formula & symmetry & system & method & remark & mean size of an atom's magnetic moment [μB] & largest size of an atom's magnetic moment [μB] \\
\hline
Al3Ni5 & Cmmm & nickel atoms randomly occupying aluminum lattice sites, defect site fraction 6.2/100 overall, 17% on Al sites, spin-polarized with FM initial guess & r2SCAN on PBEsol geometries & this functional tends to overestimate metals' moments & 0.05 & 0.81 \\